Calculated properties

Calculations on Br on Te's site in ScSiTe3 (space group P-31m) with DD-RSH-CAM yield a trap level Et − Ev (+/-) of 1.18 eV and a trap depth Ec − Et (+/-) of 0.21 eV.
With r²SCAN+rVV10 with HSE06 band edges, we obtain for interstitial H in Cs2LiScCl6 (space group R-3m) a trap level Et − Ev (+/-) of 3.85 eV and a trap depth Ec − Et (+/-) of 1.56 eV.